RuCo₂NiSi₈ in Pmmm by r²SCAN+rVV10 → formation energy -0.39 eV per atom
monoclinic CuMnO₂, uniaxially strained by -1.5% along [010] by GGA-PBE (remark: doubtful: the smearing may have much effect on the result) → magnetic moment 1.00 μB per atom
Hf3Si2 in P4/mbm by GGA-PBE (remark: doubtful: it includes the strain energy of another functional's geometry) → formation energy -0.79 eV per atom
In₄NP₃ in R3m, uniaxially strained by -3% along [11̄00] by r²SCAN → calculated band gap 0.00 eV
ordered MgS₀.₈Te₀.₂ in R3m by PET-OMAD-S+D3(BJ) (machine-learned potential) → shear modulus (Hill average) 15.26 GPa, Young's modulus (Hill average) 41.83 GPa, elastic constant C11 79.38 GPa, elastic constant C12 44.52 GPa, elastic constant C13 37.80 GPa, elastic constant C33 84.18 GPa
ordered Ge₀.₆₂₅Si₀.₃₇₅ in P3m1, uniaxially strained by +1.6% along [11̄00] by GFN1-xTB (tight binding) → volume 23.6 Å³ per atom
HfCl₄ in P2/c, +1% axial strain along [001] at fixed cross-section by PBE+D3(BJ) → electron effective mass 2.79 electron masses
C15 ScAl₂ in Fd3̄m by PET-OMat-S (machine-learned potential) → volume 18.2 Å³ per atom
Cd₅HgS₂Se₄ in P3m1, +1.6% (0001) biaxial strain by Stillinger-Weber (force field) → volume 27.3 Å³ per atom
InGaPAs in P3m1 by TPSS → formation energy -0.22 eV per atom
GaSBr in Pmmn, -1.2% uniaxial strain along [010] by PBE+D3(BJ) → static dielectric constant 34.5
BaCo₂CN in Fmmm by GGA-PBE → density of states within about 0.2 eV of the Fermi level 0.555 states/eV per atom